bare W(110), surface W atom (bonded to 10 W, and to O of the adsorbate; 0.1 Å above the adsorbate-free surface's top heavy atom) beside intact adsorbed EtOH, coverage 0.88 per nm²
functional: r2SCAN on r2SCAN+rVV10 geometries
atoms-in-molecules (AIM) charge on W in the ground state: 0.23 e
Bader charge of W with the core hole (hole charge included): -0.34 e